4H-SiC (space group P63mc), F on C's site next to a vacancy of Si, 4H polytype, charge -2, spin 1/2, on the hexagonal site of Si and the quasi-cubic site of C, about C1 symmetry, nucleus: C with 4 Si at 1.88 to 1.92 Å, 2.91 Å from the atom with the most spin by r²SCAN on HSE06 geometries (remark: in a test radical the isotropic part was over 25% off the all-electron value) => isotropic ¹³C hyperfine coupling a 21.2 MHz, axial ¹³C hyperfine coupling b (A∥ = a + 2b) 3.87 MHz